Crystal	Space group	System	Functional	Result
AuLaOSe(001) surface	Cmme	terminated by half a plane of Au over Se, from the bulk band edges	HSE06	electron affinity 4.4 eV
Ba3In2P4	C2/c	Ba on In's site, in the growth that favours it most	r2SCAN+rVV10 with HSE06 band edges	formation energy with Fermi level in mid gap 1.92 eV